Simulation summary

## (2×1)-reconstructed Si(100) surface with each dimer atom capped by a single H, etch step Br2(g) → Br (on a further Si and a further Si) + Br (on a further Si), with the surface's Si-Si parted (the first reaction of Br2 near the Si-Si back bond of (*Si)2SiBr2; once the site has reacted with 1 HBr), computational cell spanning 1.18 nm² in the surface plane
rev-vdW-DF2//r2SCAN+rVV10 results
remark: r2SCAN+rVV10 missed its lab check on barriers; a lower path may exist; another bond may react more easily
activation energy E_a with respect to the adsorbed reactant state: 0.36 eV
E_TS (relative to separated reactants): -0.09 eV
reverse barrier height: 0.53 eV
overall barrier height (largest energy of any state relative to any preceding state): 0.36 eV

## OH-functionalized amorphous SiO2 at 4.1 OH/nm², etch step (*O)Si(OH)3 + H2O(g) + NH3(g) → *OH + NH3(g) + Si(OH)4(g) (H2O breaking the last Si-O back bond, with NH3 as the proton's relay; once the site has reacted with 2 H2O), initial d(Si-O) = 1.60, 1.61, 1.63, 1.64 Å at the reacting Si, 1.63 Å bond broken, cell area 1.45 nm²
HSE06-D3(BJ)//r2SCAN+rVV10 results
remark: r2SCAN+rVV10 missed its lab check on barriers; a higher saddle may lie on the way; one patch of a glass that a learned potential made; one site of one small amorphous model; the reference surface relaxed to a lower form; the surface is metastable, as it has a lower form
activation energy E_a with respect to the adsorbed reactant state: 1.33 eV
E_TS (relative to separated reactants): -0.13 eV
ΔE‡_rev (from an intermediate): 1.06 eV
overall activation energy (maximum energy rise from any state to any later state, desorption included): 2.39 eV